{"formula": "Hf(N(CH3)2)2CpN adsorbed on Hf/N-terminated HfN(100)", "xc": "rev-vdW-DF2", "shortest interfacial Hf–N bond, adsorbate Hf to surface N [Å]": 2.48, "shortest bond from adsorbate Hf to surface Hf [Å]": 3.15, "shortest interfacial N–Hf bond, adsorbate N to surface Hf [Å]": 1.98, "maximum Hf-N bond length within the adsorbate [Å]": 2.44, "d_C–N of the adsorbed species [Å]": 1.47, "maximum Hf-C bond length within the adsorbate [Å]": 2.69}